Simulation summary

| formula | space group | case | functional | workfunction [eV] |
|---|---|---|---|---|
| orthorhombic TaNbN2 | Pmm2 | (010) slab, d_slab = 7.3 Å | r2SCAN | 4.36 |